crystal & symmetry & system & functional & remark & result \\
\hline
gas-phase ion-pair formation e⁻ + FeCpH(CO) → FeCp(CO)⁺ + H⁻ + e⁻ & - & - & PBE0-D3(BJ)//ωB97X-D3(BJ) & not checked against measurements; a ground state's spin is unsure & E$_{th}$ (thermochemical, 0 K) 8.58 eV \\
tetragonal ZrO$_{2}$ (P42/nmc) & - & in-plane cell vectors of the polar phase's (101) plane scaled by 0% biaxial strain, own orientation of lowest energy & r2SCAN+rVV10 & - & cell volume per cation 33.56 Å3; σ$_{∥}$ (mean in-plane stress, tensile positive) -0.5 GPa \\
the reaction CH3CHCH2* → CH3CCH2* + H* on Al-terminated γ-TiAl(110) & - & - & rev-vdW-DF2 & not checked against measurements & reaction energy with each species adsorbed separately -0.47 eV \\
copper & Fm$\bar{3}$m & interstitial-substitutional C-Cl pair (Cl on the Cu site), supercell: 108 sites, separation: 3.38 Å, shared host neighbors: none, Cu neighbors of C: 6 & DFT-r2SCAN & - & V$_{rel}$(pair) − ΣV_rel(isolated defects) 0.6 Å3; largest displacement among the host lattice atoms 0.17 Å; partial charge on carbon from Bader analysis -0.96 e; closest C-Cu contact 1.90 Å; partial charge on chlorine from Bader analysis -0.60 e; closest Cl-Cu contact 2.39 Å \\
rock-salt magnesium monoxide & - & point defect Bi$_{Mg}$ & DD-RSH-CAM & a charge may not be stable & emission linewidth at room temperature for electron capture by the +2 charge state 0.84 eV \\
pristine Mo(110) & - & reaction MoO2Cl2 → MoO2Cl* + Cl* at a full inhibitor layer of diethyl sulfide (bound by Et2S → C2H5S* + C2H5*; 2.6 per nm²), 1.54 nm² periodic slab, gas held at 10 Pa & transition-state theory on r2SCAN+rVV10 & not checked against measurements; the inhibitors move aside, over an unknown barrier; with estimated vibrations & log10 of forward reaction events per site per second at 400 °C, disregarding the reverse reaction 4.2 \\
hydrogen interstitial defect in a-In-Ga-O, In/Ga = 1/1 & - & sample average & DD-PBE0 & a learned potential made the glass; the activation energy is too high, to judge by measurements & percolation threshold energy for long-range hopping above the most stable site, charge state +1 1.54 eV \\
W(110), with half a layer of O in threefold hollows (2×1) & - & reaction SiMe3(NMe2) → SiMe3* + NMe2* (SiMe3(NMe2) = (dimethylamino)trimethylsilane), 1.13 nm² cell & rev-vdW-DF2//r2SCAN+rVV10 & not checked against measurements & ΔE, separated reactants → adsorbed products -1.27 eV \\
interstitial H near the a-SiO$_{2}$/a-InGaZnO$_{4}$ interface & - & within amorphous InGaZnO$_{4}$, 3.5 Å off interface 1, attached to 1 O in charge state q = +1, to 1 Ga in charge state q = -1 & DFT-HSE06 & one site in one model; one charge is only metastable; its depth differs with its charge; this method missed its lab check; includes rebonding & ΔQ (+1/-1) 9.2 amu^½ Å \\
HfAl$_{2}$O$_{5}$ glass & - & reaction Hf-O + HF → Hf-F + H-O of one molecule with one Hf-O bond, single representative site, initially r(Hf–O) = 2.29 Å, 7 O on the attacked Hf, 3 Hf on the leaving O, angles to the bond 94°/103°, final state (FS) & r2SCAN+rVV10 & a learned potential made the glass; other bonds change too; the molecule falls apart with no barrier & partial charge of the attacked hafnium from Bader analysis 2.65 e; Bader effective charge of the departing O atom -1.32 e; Bader effective charge of the F atom originating from the molecule -0.84 e; q$_{Bader}$(transferred H) 0.62 e \\
gas-phase dissociative ionization e⁻ + SiH2Ph → SiHPh + H⁺ + 2 e⁻ & - & - & r2SCAN-D4//ωB97X-D3(BJ) & not checked against measurements & E$_{th}$ (thermochemical, 0 K) 16.65 eV \\
AlMe2(OiPr) adsorbed on bare Ti(0001) & - & molecularly adsorbed at 0.84 per nm² & r2SCAN+rVV10 & the slab's magnetism is unchecked; the slab's magnetism is probably much exaggerated; at best metastable, as a reacted form is lower in r2SCAN+rVV10; some Bader basins are ill defined & total Bader charge summed over the adsorbate atoms, net of nuclear charge -1.65 e \\
supported Au_3 cluster on θ-TaN(0001) terminated by a complete NH layer at the next N positions & - & unreacted with the surface & RPBE & the same calculation in r2SCAN+rVV10 missed its lab check; an idealized termination & energy of the heaped or upright form less the flat-lying form 0.80 eV \\
amorphous InGaZnO4 with 6.9 OH per nm² & - & C atom (bonded to 3 H and N; one of 6 alike) of intact adsorbed SiH(NMe2)3, coverage 0.86 per nm² & HSE06 ΔSCF on r2SCAN+rVV10 geometries & its lab check passed, but had no case like this; one small patch, and a learned potential made the glass; the surface is metastable, as it has a lower form; at best metastable, as a reacted form is lower & C 1s BE (vs. E$_{vac}$ of the adsorbate-free surface, one-point calibration to experiment) 290.38 eV \\
amorphous carbon-doped silicon oxide (SiCOH) with a methyl/Si molar ratio of two thirds (represented by Si$_{27}$C$_{18}$O$_{45}$H$_{54}$) & - & one Xe atom & rev-vdW-DF2 on r2SCAN+rVV10 geometries & not checked against measurements; the glass is a bond-switching model & binding energy at the deepest site in the host (free gas as zero, negative if bound, median across 5 cells) -0.18 eV \\
amorphous SiO$_{2}$ with one OH group to six Si, containing one interstitial Cu atom & - & ensemble mean over amorphous models, lowest-energy site in each & r2SCAN+rVV10 on r2SCAN geometries & not checked against measurements; the glass is a bond-switching model & (+2/+1) double donor level above the valence band 0.53 eV; (+1/−1) transition level above the valence band 3.99 eV \\
amorphous oxide of In and Zn in the atomic ratio 1:1 & - & O atom (bonded to 3 In and 1 Zn; to 2 In and 2 Zn without the defect; 3.47 Å from the defect) at an O vacancy (charge 0; the missing O was bonded to 2 In and 1 Zn; nearest metals In at 1.7 Å, Zn at 2.0 Å, In at 2.2 Å, In at 3.1 Å and Zn at 3.8 Å) & HSE06 on r2SCAN geometries & such values missed their lab check; a learned potential made the glass & NQCC C_Q for ¹⁷O -2.11 MHz \\
Hf$_{0.5}$Zr$_{0.5}$O$_{2}$:Ce (Pca2₁, Ce on 6.25% of cation sites) & - & (111) thin film, 0% epitaxial strain, one Hf$_{15}$Zr$_{15}$Ce$_{2}$O$_{64}$ SQS supercell, lowest unconstrained path found for ferroelectric switching of 32 f.u. & r2SCAN+rVV10 & not checked against measurements & ferroelectric switching barrier 48.1 meV per formula unit \\
TiN(111), with a full layer of F in the places of the next N & - & - & RPBE on r2SCAN+rVV10 geometries & an idealized termination & workfunction 4.20 eV \\
reaction SiCl(NH$_{2}$)$_{2}$(g) → SiCl(NH$_{2}$)(g) + NH$_{2}$(g) & - & - & B2GP-PLYP-D3(BJ)//ωB97X-D3(BJ) & not checked against measurements & ΔE$_{diss}$(0 K) 2.52 eV \\
SiOCN (amorphous, 11 at% H, model formula Si$_{40}$O$_{40}$N$_{18}$C$_{10}$H$_{14}$) & - & reaction Si-O + H2O → Si-OH + H-O of one molecule with one Si-O bond, at one 1.66 Å bond picked as typical, with the attacked Si bonded to 2 O, 1 N and 1 C, and the leaving O to 2 Si at an angle of 120° to the bond, in the product & r2SCAN+rVV10 & the glass is a bond-switching model; the attacked bond doesn't fully break & distance between the attacked Si and the leaving O 1.91 Å; distance from the molecule-derived O to the attacked Si site 1.68 Å; distance between the attacking molecule's oxygen and the transferring hydrogen 2.53 Å; r(leaving O···transferred H) 0.97 Å \\
interstitial O in amorphous In-Ga oxide (In:Ga = 2:1) & - & at a site where it rests at charge 0 as a peroxide ion, with O bonded to In at 2.10 Å, In at 2.12 Å, and O bonded to In at 2.27 Å, In at 2.33 Å & DFT-HSE06 & a learned potential made the glass; not checked against measurements, and a related check on crystals missed; the RPA puts such levels lower in energy; one site in one model & (0/−2) transition level below the conduction band 0.75 eV \\
gas-phase dissociative electron attachment e⁻ + Si(SiMe3)F2 → SiF2⁻ + SiMe3 & - & - & B2GP-PLYP-D3(BJ)//ωB97X-D3(BJ) & not checked against measurements & E$_{th}$ (thermochemical, 0 K) 1.16 eV \\
T-phase (P42/nmc) HfO$_{2}$ (112) film with 12 layers of metal ions and vacuum on both sides & - & hkl relative to a 3.6 Å × 3.6 Å × 5.2 Å cell, unpassivated, symmetry enforced & PBEsol on r2SCAN+rVV10 geometries & not checked against measurements; keeps its phase only while its symmetry is held & surface energy (mean of both faces) 1.71 J m-2; total energy relative to the bulk m-phase (P21/c) 458.1 meV per cation; absolute electrostatic potential energy difference between the vacuum regions on either side of the slab 0.00 eV \\